IrAgIn₂ (space group Pmmm, #47) by SOGGA → density of states within about 0.2 eV of the Fermi energy 0.340 states/eV per atom, average Fermi velocity 7.684 10⁵ m/s
Ti₂VBi (space group P4/mmm, #123) by hybrid DFT (HSE06) → density of states within about 0.2 eV of the Fermi energy 0.681 states/eV per atom, average Fermi velocity 3.721 10⁵ m/s
ZrGe (space group Cmcm) by SCAN → density of states within about 0.2 eV of the Fermi energy 0.310 states/eV per atom, average Fermi velocity 4.316 10⁵ m/s, total-energy difference E − E_Fm3̄m -61.63 meV per atom
TiVMo₂O₆ (space group R3, #146) by WC (remark: doubtful) → density of states within about 0.2 eV of the Fermi energy 0.411 states/eV per atom, spin polarization near the Fermi level -77.99 %, max. atomic spin moment ms 1.550 Bohr magnetons
ZrVMo (space group P3m1, #156) by WC → density of states within about 0.2 eV of the Fermi energy 1.207 states/eV per atom, average Fermi velocity 3.154 10⁵ m/s
K₃ZnF₆ (space group P1̄, #2) by HSE03 (remark: doubtful: a missing or small moment may come from starting with too little spin, or none) → density of states within about 0.2 eV of the Fermi energy 0.624 states/eV per atom
BaSrCaFeO₆ (space group F4̄3m, #216) by hybrid DFT (HSE06) → density of states within about 0.2 eV of the Fermi energy 0.279 states/eV per atom, spin polarization near the Fermi level -100 %, max. atomic spin moment ms 2.605 Bohr magnetons
Mg2PtPd (space group Cmmm) by DFT (r2SCAN) → density of states within about 0.2 eV of the Fermi energy 0.215 states/eV per atom, average Fermi velocity 10.50 10⁵ m/s, direction-averaged Drude plasma frequency 6.755 eV, ⟨ρλ⟩ (orientational average) 13.04 10⁻¹⁶ Ω m²
Au₄Al₃ (space group I4/mmm, #139), +5.4% shear deformation between [110] and [001] by r2SCAN+D4 → density of states within about 0.2 eV of the Fermi energy 0.148 states/eV per atom
SrHfPt₂ (space group P4/mmm, #123) by hybrid DFT (HSE06) → density of states within about 0.2 eV of the Fermi energy 0.416 states/eV per atom, average Fermi velocity 5.756 10⁵ m/s, Voigt–Reuss–Hill shear modulus 40.97 GPa, isotropic Young's modulus in the Voigt–Reuss–Hill (VRH) scheme 107.6 GPa, C11 166.4 GPa, C12 72.81 GPa
HfZr₃Sn₂N₂ (space group P3m1, #156) by DFT (r2SCAN) → density of states within about 0.2 eV of the Fermi energy 0.410 states/eV per atom
Nb₂WSi₆ (space group C222, #21) by r2SCAN+SOC → density of states within about 0.2 eV of the Fermi energy 0.287 states/eV per atom
Ga₂AlNSb₂ (space group Imm2, #44) by hybrid DFT (HSE06) → density of states within about 0.2 eV of the Fermi energy 0.088 states/eV per atom
Hf₂PtSi₂ (space group Immm, #71) by DFT (r2SCAN) → density of states within about 0.2 eV of the Fermi energy 0.453 states/eV per atom
In3Ga2Bi2 (space group C2/m) by DFT (LDA) → density of states within about 0.2 eV of the Fermi energy 0.426 states/eV per atom
Cu₂In₂Sn (space group P3̄m1, #164), in the unit cell of Rh₂In₂Sn by rSCAN → density of states within about 0.2 eV of the Fermi energy 0.327 states/eV per atom
Pt₂B (space group P6₃/mmc, #194), +1.12% shear deformation between [0001] and [112̄0] by vdW-DF3-opt2 → density of states within about 0.2 eV of the Fermi energy 0.575 states/eV per atom, total energy per atom referenced to zero strain -0.068 meV per atom, shear stress σs -0.068 GPa
ordered Hf₀.₅Zr₀.₅Hg (space group P4mm, #99) by hybrid DFT (HSE06) → density of states within about 0.2 eV of the Fermi energy 0.736 states/eV per atom, average Fermi velocity 4.287 10⁵ m/s
TaMo3 (space group P2/m) by SCAN → density of states within about 0.2 eV of the Fermi energy 0.426 states/eV per atom, average Fermi velocity 7.539 10⁵ m/s
Ga2AlPSb2 (space group P3m1) by DFT (LDA) → density of states within about 0.2 eV of the Fermi energy 0.044 states/eV per atom
AlB2-type molybdenum diboride by DFT (LDA) → density of states within about 0.2 eV of the Fermi energy 0.476 states/eV per atom, average Fermi velocity 6.593 10⁵ m/s
TiNbCN (space group P2₁/m, #11) by OFR2 → density of states within about 0.2 eV of the Fermi energy 0.328 states/eV per atom
IrGe₂ (space group I4/mcm, #140) by rVV10 → density of states within about 0.2 eV of the Fermi energy 0.358 states/eV per atom
Ta₂NbIr (space group Fm3̄m, #225) by DFT (r2SCAN) → density of states within about 0.2 eV of the Fermi energy 0.376 states/eV per atom, average Fermi velocity 3.447 10⁵ m/s, direction-averaged Drude plasma frequency 3.430 eV, ⟨ρλ⟩ (orientational average) 23.61 10⁻¹⁶ Ω m²
Ga₄N₃As (space group P3m1, #156) by hybrid DFT (HSE06) → density of states within about 0.2 eV of the Fermi energy 0.042 states/eV per atom
ordered Al₀.₂₅In₀.₇₅Te (space group Pm3̄m, #221) by MVS (remark: doubtful) → density of states within about 0.2 eV of the Fermi energy 0.377 states/eV per atom
AgAl (space group P4mm, #99) by mBEEF → density of states within about 0.2 eV of the Fermi energy 0.319 states/eV per atom
SnCd₃SSe₃ (space group R3m, #160), external pressure of 1 GPa by LAK → density of states within about 0.2 eV of the Fermi energy 0.083 states/eV per atom
HfTiCSb (space group P6̄m2, #187), in the unit cell of HfZrCSb by r2SCAN-L → density of states within about 0.2 eV of the Fermi energy 0.655 states/eV per atom
PdNb₂S₄Se₂ (space group C2/m, #12), uniaxially strained by -0.5% along [010] by rVV10 → density of states within about 0.2 eV of the Fermi energy 0.174 states/eV per atom, total energy per atom referenced to zero strain 0.236 meV per atom, uniaxial stress (tension positive) -0.758 GPa
Ru₂Ni (space group I4/mmm, #139), in the unit cell of Ru₂Pt by DFT (r2SCAN) → density of states within about 0.2 eV of the Fermi energy 1.253 states/eV per atom, average Fermi velocity 3.740 10⁵ m/s, direction-averaged Drude plasma frequency 6.510 eV, intraband plasma frequency ωp (E ∥ ab) 7.043 eV, Drude plasma frequency for light polarized along c 5.285 eV, ⟨ρλ⟩ (orientational average) 5.579 10⁻¹⁶ Ω m²
TiPt2Se6 (space group P-3m1), at 4 GPa by rev-vdW-DF2 → density of states within about 0.2 eV of the Fermi energy 0.283 states/eV per atom